DFT results

amorphous phase of In-Ga-Zn-O with 2:3:1 cation stoichiometry, O atom (bonded to 1 Ga and 2 Zn; 3.01 Å from the defect) at interstitial H (charge +1; as a hydroxyl; nearest metals Ga at 2.6 Å, Zn at 2.6 Å, In at 2.7 Å, In at 2.7 Å and In at 2.7 Å) by LAK on r2SCAN geometries (remark: such values missed their lab check; a learned potential made the glass; the structure isn't a minimum in HSE06; includes a lasting rearrangement of the glass) => quadrupole coupling C_Q of ¹⁷O 3.35 MHz